DFT results

HSE06 predicts that a Cl_{Se} center in rhombohedral Ga7Se10 (No. 155) (9d site (0.59, 0, 0)) (remark: further charges may be stable) has a (+/-) defect level above the top of the valence band of 1.81 eV and a (+/-) defect level below the bottom of the conduction band of 0.75 eV.

r2SCAN+rVV10 gives a configurationally random alloy of Zn0.625Cd0.375Te (No. 186) a ΔHf of -0.51 eV/atom.

r2SCAN gives the (111) surface of Ti6Ni7Al16 (Fm-3m) (ending in 3 Al over Ni4Al2) a workfunction of 4.54 eV.

r2SCAN gives a neutral V_{S} center in orthorhombic Cu2SiS3 (No. 36) (Wyckoff position 8b (0.16, 0.18, 0.38), in the S-rich limit) a formation energy before relaxation of 3.64 eV and a net moment change of 0.0 Bohr magnetons.